First-principles data

Li₇Mg in #229 | DFT-PBE (remark: doubtful) | mixing energy relative to Li and Mg in the Im-3m structure -23.62 meV atom⁻¹
Li₃Mg₅ in #229 | PET-MAD-S 1.6 (machine-learned potential) | mixing energy relative to Li and Mg in the Im-3m structure -46.14 meV atom⁻¹ | polycrystalline Poisson's ratio ν (Hill average) 0.265